Calculated properties

Compound, Case, Method, Remark, Result
reaction Ru(EtCp)2* → Ru(EtCp)* + (EtCp)* on Ru(10-15) precovered with 1.2 (EtCp) per nm², supercell area of 1.69 nm², r2SCAN+rVV10//rev-vdW-DF2, the same calculation in rev-vdW-DF2 missed its lab check on clean surfaces' barriers; an adsorbed state may be short-lived, activation barrier from the adsorbed reactant 0.00 eV
reaction Mo(N(CH3)2)4* → Mo(N(CH3)2)3* + N(CH3)2* on Mo(110) precovered with 9.1 NH per nm², supercell area of 1.75 nm², RPBE//rev-vdW-DF2, "the layer rearranges into a higher form than its reference, and a lower one may exist; the barrier may be too high, as the path starts above the reactants' lowest state; the reactant is unbound in this method, so this means little", activation barrier from the adsorbed reactant 0.85 eV
the reaction BHOC(CH3)(CHC(CH3)(O))* → acac* + BH* on Ir(211), acac: acetylacetonate, optB88-vdW//rev-vdW-DF2, the same calculation in rev-vdW-DF2 missed its lab check, activation barrier from the adsorbed reactant 0.92 eV
reaction RhO(EtCp)* → Rh(EtCp)* + O* on Rh(211), -, r2SCAN+rVV10//rev-vdW-DF2, "the same calculation in rev-vdW-DF2 missed its lab check; a bond is so stretched that an adsorbate may be little more than its pieces; the barrier may be far too high, as the path may not begin at the reactant's lowest pose; the slab's lower magnetic state isn't used", activation barrier from the adsorbed reactant 0.58 eV
the reaction SiI3CH2CHCH2* → CH2CHCH2* + SiI3* on Si-terminated PtSi(011) (axes b < a < c), -, RPBE//rev-vdW-DF2, "a much lower path may exist; only an estimate, as no saddle converged", activation barrier from the adsorbed reactant 1.37 eV; energy of the transition state relative to the gas-phase reactant 0.80 eV
the reaction MoH2Cp2* → MoHCp2* + H* on Si-terminated tetragonal MoSi2(112) precovered with 15.7 Si per nm², 1.65 nm² cell, r2SCAN+rVV10//rev-vdW-DF2, "the same calculation in rev-vdW-DF2 missed its lab check on clean surfaces' barriers; the surface itself rearranges; the layer rearranges into a lower form than its reference; an adsorbed state may be short-lived; the barrier may be far too high, as the path may not begin at the reactant's lowest pose; the search may have missed a lower arrangement of the layer; the layer is metastable", activation barrier from the adsorbed reactant 1.27 eV